DFT results

Within PBEsol on HSE06 geometries, Fe on C's site in C (space group Fd-3m) (charge -1, spin 1/2, about C3v symmetry, nucleus: C with 3 C at 1.49 to 1.52 Å and 1 Fe at 1.75 Å, 1.75 Å from the atom with the most spin, mean of 3 alike) is found to have an isotropic ¹³C hyperfine coupling a of -7.63 MHz, an axial ¹³C hyperfine coupling b (A∥ = a + 2b) of 1.88 MHz and a net spin on the atom (in its Voronoi cell) of 0.016 electrons.
Within DFT-HSE06, Mg incorporated on the Si sublattice paired with P incorporated on the C sublattice (MgSi–PC) in 4H-SiC (4H polytype, charge 0, spin 1/2, on the quasi-cubic site of C and the quasi-cubic site of Si, about Cs symmetry, nucleus: C with 4 Si at 1.88 to 1.90 Å, 2.83 Å from the atom with the most spin, mean of 2 alike) is found to have an isotropic ¹³C hyperfine coupling a of 12.2 MHz, an axial ¹³C hyperfine coupling b (A∥ = a + 2b) of 6.77 MHz, a net spin on the atom (in its Voronoi cell) of 0.059 electrons, a net s spin on the atom (in its PAW sphere) of 0.003 electrons and a net p spin on the atom (in its PAW sphere) of 0.036 electrons.